- orthorhombic Cs₃NaTe (space group Pnma, #62), no spin: DFT (PBE) mass density 2.31 g cm⁻³, E_coh per atom 1.67 eV atom⁻¹
- tetragonal TaO(AsO₄) (space group P4/n, #85): DFT (PBE) mass density 6.12 g cm⁻³, formation energy ΔEcp relative to the most competing phases 36 meV/atom, E_coh per atom 5.81 eV atom⁻¹
- rhombohedral TiWC₂ (space group R3̄m, #166): DFT (r2SCAN) mass density 10.42 g cm⁻³, E_coh per atom 7.47 eV atom⁻¹, density of states at the Fermi level 0.29 per eV per atom
- RbAuS3 (space group C2/c): r²SCAN+rVV10 mass density 4.69 g cm⁻³, E_coh per atom 3.30 eV atom⁻¹
- tetragonal LaPt₂AlGe (space group P4/nmm, #129): DFT (r2SCAN) mass density 10.68 g cm⁻³, E_coh per atom 5.67 eV atom⁻¹, density of states at the Fermi level 0.494 per eV per atom
- ScAl3O6 (space group P2): DFT (r2SCAN) mass density 3.96 g cm⁻³, E_coh per atom 6.55 eV atom⁻¹
- tetragonal K₃TcNCl₄ (space group P4/mmm, #123): r²SCAN+rVV10 mass density 3.18 g cm⁻³, formation energy ΔEcp relative to the most competing phases 206 meV/atom, E_coh per atom 3.69 eV atom⁻¹, density of states at the Fermi level 0.08 per eV per atom
- hexagonal DyIr₂B (space group P6₂22, #180): DFT (PBE) mass density 14.60 g cm⁻³, formation energy ΔEcp relative to the most competing phases 82 meV/atom, density of states at the Fermi level 0.55 per eV per atom